{"formula": "molybdenum diarsenide (MoAs2)", "sg": "C2/m, monoclinic", "case": "+3% strain applied along the [001] axis", "xc": "MACE-MPA-0 (machine-learned potential)", "remark": "without LO-TO splitting", "highest optical phonon frequency at Γ [1/cm]": 250}
{"formula": "V4S5Te3", "sg": "P3m1, trigonal", "xc": "r²SCAN+D3(BJ)", "remark": "without LO-TO splitting", "highest optical phonon frequency at Γ [1/cm]": 366}